DFT results

bare monoclinic ZrO2(-111), etch step CH3F(g) → CH3 (on 1 O) + F (on 1 Zr) (CH3F breaking its C-F bond), 1.33 nm² cell
functional: transition-state theory on RPBE//r²SCAN+rVV10
remark: not checked against measurements
log10(rate/s⁻¹) per free site, from the gas at 1 Torr and 25 °C: -25.2
log10(rate/s⁻¹) per free site, from the gas at 1 Torr and 250 °C: -13.7
log10(rate/s⁻¹) per free site, from the gas at 1 Torr and 600 °C: -7.4

Ge(111) surface covered with adsorbed hydrogen, reaction SiCl4(g) + H* → SiCl3* + HCl(g) (exchange with a surface group; the two bonds swap partners) at a surface Ge atom, 1.25 nm² supercell
functional: transition-state theory on HSE06-D3(BJ)//r²SCAN+rVV10 with a CCSD(T) cluster correction
remark: not checked against measurements
log10(rate/s⁻¹) per free site from the gas at 1 Torr, 300 °C: -17.3
log10(rate/s⁻¹) per free site from the gas at 1 Torr, 400 °C: -14.3
log10(rate/s⁻¹) per free site from the gas at 1 Torr, 500 °C: -12.0
common logarithm of the rate constant in s⁻¹ for the adsorbed reactant to cross the barrier at 300 °C: -9.1
common logarithm of the rate constant in s⁻¹ for the adsorbed reactant to cross the barrier at 400 °C: -5.8
common logarithm of the rate constant in s⁻¹ for the adsorbed reactant to cross the barrier at 500 °C: -3.3